First-principles data

[MACE-MPA-0 (machine-learned potential)] PtAgRu6 (P2/m): min. optical phonon freq. at Γ (imag. as negative) = 62.18 cm^-1
[SevenNet-l3i5 (machine-learned potential)] Lu5N3O3 (#25): min. optical phonon freq. at Γ (imag. as negative) = 26.53 cm^-1
[PET-OMat-S (machine-learned potential)] Mg2MnN3 (magnesium manganese nitride) (#2): min. optical phonon freq. at Γ (imag. as negative) = 136.5 cm^-1
[SevenNet-l3i5 (machine-learned potential)] La2Mn3ZnGe4 (lanthanum manganese zinc germanide) (#115): min. optical phonon freq. at Γ (imag. as negative) = 58.39 cm^-1
[PET-OMat-S (machine-learned potential)] FePt3Ni4 intermetallic (#71): min. optical phonon freq. at Γ (imag. as negative) = 96.49 cm^-1
[DFT (PBEsol)] In3N2As (#119): min. optical phonon freq. at Γ (imag. as negative) = 57.75 cm^-1
[DFT (r2SCAN)] ZrSiTe, freestanding sheet, +1% uniaxial strain along the shortest lattice vector: min. optical phonon freq. at Γ (imag. as negative) = 64.38 cm^-1
[DFT (PBEsol)] Au2Zn3Ga3 intermetallic (#155): min. optical phonon freq. at Γ (imag. as negative) = 54.76 cm^-1
[DFT (PBEsol)] Cd3LaZr2 intermetallic (#123): min. optical phonon freq. at Γ (imag. as negative) = 64.65 cm^-1
[DFT (PBEsol)] Ge4Te3Se (#221): min. optical phonon freq. at Γ (imag. as negative) = -106.3 cm^-1
[PET-OMat-S (machine-learned potential)] NiRu2Cu5 intermetallic (#47): min. optical phonon freq. at Γ (imag. as negative) = 68.88 cm^-1
[MACE-MPA-0 (machine-learned potential)] MoWSi4 (molybdenum tungsten silicide) (#129): min. optical phonon freq. at Γ (imag. as negative) = 88.38 cm^-1